| formula | symmetry | system | theory | remark | result | lab value |
|---|---|---|---|---|---|---|
| DyHgPb | F-43m | - | GGA-PBEsol | without LO-TO splitting | highest-frequency Γ mode without LO–TO splitting 113 cm-1 | - |
| Cs2FeBrF6 | I4/mmm | +1.2% uniaxial strain along [110] | LDA+U | - | V/N 18.4 Å^3/atom | - |
| In4Ga2N3As3 | P3m1 | +0.75% biaxial strain in the (0001) plane | r2SCAN meta-GGA | - | V/N 20.1 Å^3/atom | - |
| Al2Se6Zn3 | R3, #146 | - | MACE-MPA-0 (machine-learned potential) | - | V/N 24.8 Å^3/atom | - |
| Cs2F6Sb | Fm-3m, #225 | - | r2SCAN+rVV10 | doubtful: it includes the strain energy of another functional's geometry | formation energy -2.78 eV per atom | - |
| Ge2SSe2Sn | Imm2, #44 | - | r2SCAN meta-GGA | - | theoretical bandgap 0.00 eV | - |
| AuGeSb | F-43m, #216 | - | PET-OMat-S (machine-learned potential) | - | frequency of the lowest Γ-point optical mode (negative values denote imaginary frequencies) 80.71 cm-1 | - |
| AgInPb5 | P4/mmm | - | PET-MAD-S 1.6 (machine-learned potential) | without LO-TO splitting | highest-frequency Γ mode without LO–TO splitting 107 cm-1 | - |
| A15 SnTa3 | - | at 2 GPa | r2SCAN meta-GGA | - | unit-cell parameter a 5.281 Å; theoretical density 14.92 g cm⁻³; average distance from each atom to its closest neighbor 2.718 Å; shortest Ta–X distance (X in the first shell) 2.640 Å; first-shell Ta bond distance (max.) 3.234 Å; relative volume change -1.018 % | SnTa3 (beta-W type, Pm-3n) at ambient pressure: a = 5.278 Å (polycrystal, X-ray diffraction) |
| Fe2MoPt3 | P4/mmm, #123 | -2.4% biaxial strain in the (001) plane | GGA-PBEsol | - | perpendicular strain ε⊥ along the (001) normal 2.263 % | - |
| ordered Ba0.5Ca0.5TiO3 | Pmm2, #25 | -2.4% biaxial strain in the (100) plane | r2SCAN meta-GGA | - | strain energy Es 11.44 meV per atom; avg. in-plane stress (+ = tension) -6.800 GPa | - |
| ordered Ba0.5Sr0.5AlF5 | C2, #5 | - | HSE06 hybrid DFT | - | mean distance between the aluminum site and the 6 closest atoms 1.837 Å | - |
| La9Co2NiBi3 | P-3m1 | -1.2% uniaxial strain along [1-100] | r2SCAN meta-GGA | doubtful: the cells may differ in a second way, such as a distortion that only some of them made, so their differences needn't come from the stated change | density of states within about 0.4 eV of the Fermi energy 0.926 states/eV per atom | - |
| BaZnSn3 | I4mm | - | GGA-PBEsol | - | formation energy -0.42 eV per atom | - |
| C20F18 | C2, #5 | - | r2SCAN+D4 | - | total (electronic + ionic) dielectric constant 2.8 | - |
| ordered Hg0.25Cd0.75Se0.5Te0.5 | R3m, #160 | - | AK13 | - | conduction-band effective mass 0.13 m0 | - |